Calculated properties

[DFT (r2SCAN)] MgO in Fm-3m, Br on O's site, charge +1: isotropic on-site force constant of Br = 18.8 eV/Å²